Calculated properties

UIn3 (Pm-3m); DFT (PBEsol); DOS near E_F (about ±0.4 eV): 1.452 states/eV per atom; shear modulus (VRH average): 48.00 GPa; Young's modulus E in the Hill approximation: 119.9 GPa; maximum local spin moment: 2.396 μ_B; ν (Hill average): 0.249; longitudinal sound velocity v_l (polycrystalline): 3.747 km s⁻¹ [measured: ordered moment 1 μB (AuCu3 type, for U, neutron diffraction or Mössbauer)]
Nb6PdGa (R-3); DFT (PBEsol); DOS near E_F (about ±0.4 eV): 1.196 states/eV per atom
Ga10CoLa2 (I4/mmm); SOGGA; DOS near E_F (about ±0.4 eV): 0.309 states/eV per atom
V3Se (I-42m), under uniaxial strain of +1.5% in the [001] direction; HISS; DOS near E_F (about ±0.4 eV): 0.442 states/eV per atom
Ti2HfTe6 (P-31m), P-31m site ordering, fraction of unlike pairs = 33%; BEEF-vdW; DOS near E_F (about ±0.4 eV): 0.504 states/eV per atom; energy measured from that of the P-31m ordering with an unlike-pair fraction of 67%: -0.308 meV atom⁻¹
MnPd8 (I4/mmm), FM spin arrangement; DFT (r2SCAN); DOS near E_F (about ±0.4 eV): 0.976 states/eV per atom; spin polarisation near the Fermi level: -10.06 %; maximum local spin moment: 4.115 μ_B
SnIrHf (Pnma); hybrid DFT (HSE06); DOS near E_F (about ±0.4 eV): 0.360 states/eV per atom
Ni5O8 (F-43m); PBEsol+SOC; DOS near E_F (about ±0.4 eV): 0.456 states/eV per atom; maximum local spin moment: 1.025 μ_B; largest orbital moment magnitude on any atom: 0.091 μ_B
Ag8CuSn3 (P3m1), at 0.5 GPa; optB86b-vdW (remark: doubtful); DOS near E_F (about ±0.4 eV): 0.362 states/eV per atom
Sn6Cu4AuCo (P-3m1), external pressure of 10 GPa; TM; DOS near E_F (about ±0.4 eV): 0.378 states/eV per atom
PuO (R-3m), +2.4% uniaxial strain along [1-100]; hybrid DFT (HSE06) (remark: doubtful: the cells may be in different spin or electronic states, so their differences needn't come from the stated change); DOS near E_F (about ±0.4 eV): 0.243 states/eV per atom; maximum local spin moment: 4.500 μ_B
Sc6TeS4 (C2/m); DFT (PBEsol); DOS near E_F (about ±0.4 eV): 0.573 states/eV per atom
Sn7Ir3 (Im-3m); DFT (PBEsol); DOS near E_F (about ±0.4 eV): 0.286 states/eV per atom
ScLa5Sb6 (C2/m); hybrid DFT (HSE06); DOS near E_F (about ±0.4 eV): 0.103 states/eV per atom
Sn3Si3C4Ge2 (Cm), (001) in-plane biaxial strain of +0.8%; LAK; DOS near E_F (about ±0.4 eV): 0.090 states/eV per atom
GaMoNb4 (P4/mcc); vdW-DF-cx; DOS near E_F (about ±0.4 eV): 1.105 states/eV per atom
Co3Au3Sn2 (Pm), -2% uniaxial strain along [010]; hybrid DFT (HSE06) (remark: doubtful: the cells may be in different spin or electronic states, so their differences needn't come from the stated change); DOS near E_F (about ±0.4 eV): 0.282 states/eV per atom; maximum local spin moment: 1.903 μ_B
Ni2LuSi3 (I4/mmm), at the lattice parameters of ScNi2Si3; MS2; DOS near E_F (about ±0.4 eV): 0.443 states/eV per atom
Sn3Cu2AuPd6 (Pmmm), (010) in-plane biaxial strain of -2.25%; BEEF-vdW; DOS near E_F (about ±0.4 eV): 0.474 states/eV per atom; E_strain: 6.697 meV atom⁻¹; ⟨σ_∥⟩ (tension positive): -2.876 GPa
Co6ZrP4 (P-6m2), (10-10) in-plane biaxial strain of -1.2%; MS0; DOS near E_F (about ±0.4 eV): 0.638 states/eV per atom
Al4NP2Sb (Amm2), Pm site ordering, fraction of unlike pairs = 62%; DFT (PBEsol); DOS near E_F (about ±0.4 eV): 0.180 states/eV per atom; energy measured from that of the Pm ordering with an unlike-pair fraction of 46%: 29.17 meV atom⁻¹
Ni3PdMn3Fe7 (P4mm); DFT (r2SCAN); DOS near E_F (about ±0.4 eV): 0.632 states/eV per atom; spin polarisation near the Fermi level: -51.85 %; maximum local spin moment: 3.648 μ_B
Zn2Ni4TiGe (P4/mmm), P4/mmm site ordering, fraction of unlike pairs = 33%; r2SCAN+rVV10; DOS near E_F (about ±0.4 eV): 0.631 states/eV per atom; energy measured from that of the P4/mmm ordering with an unlike-pair fraction of 100%: -47.47 meV atom⁻¹
Al12Rh3Ir (Imm2), +5.4% [100]/[001] shear strain; BEEF-vdW; DOS near E_F (about ±0.4 eV): 0.223 states/eV per atom; E_strain: 4.645 meV atom⁻¹; shear stress σ_s: 1.919 GPa
Au2B (Pnnm), external pressure of 4 GPa; DFT (r2SCAN); DOS near E_F (about ±0.4 eV): 0.293 states/eV per atom
PbZnPt3Sb (P1); hybrid DFT (HSE06); DOS near E_F (about ±0.4 eV): 0.296 states/eV per atom
VHfO4 (I41md), under uniaxial strain of +0.5% in the [100] direction; DFT (PBEsol); DOS near E_F (about ±0.4 eV): 0.359 states/eV per atom; spin polarisation near the Fermi level: 93.86 %; maximum local spin moment: 0.992 μ_B; E_strain: 0.289 meV atom⁻¹; uniaxial stress σ (positive in tension): 1.996 GPa
Ni2CoRuSi8 (R-3m), external pressure of 12 GPa; DFT-LDA; DOS near E_F (about ±0.4 eV): 0.246 states/eV per atom
TlFe2Te3 (Cmcm), magnetic ordering: 90° spiral; AM05; DOS near E_F (about ±0.4 eV): 0.709 states/eV per atom; maximum local spin moment: 1.966 μ_B; energy referenced to the calculation started from parallel spins: -30.12 meV per Fe atom
PtZrGe (Pnma); DFT (PBEsol); DOS near E_F (about ±0.4 eV): 0.286 states/eV per atom; shear modulus (VRH average): 91.80 GPa; Young's modulus E in the Hill approximation: 236.7 GPa; ν (Hill average): 0.289; longitudinal sound velocity v_l (polycrystalline): 5.116 km s⁻¹; aggregate shear-wave velocity V_S: 2.785 km s⁻¹
Ni2Sc2Ge3 (Cmcm); BLYP; DOS near E_F (about ±0.4 eV): 0.469 states/eV per atom
Mn3V6TiZr2 (Immm), under uniaxial strain of +1% in the [001] direction; DFT (PBEsol); DOS near E_F (about ±0.4 eV): 1.073 states/eV per atom; E_strain: 1.024 meV atom⁻¹; uniaxial stress σ (positive in tension): 2.166 GPa